We ran OFR2 on rhombohedral ordered Mg0.4Hg0.6S (R-3m, no. 166) and found that its theoretical E_g is 0.00 eV.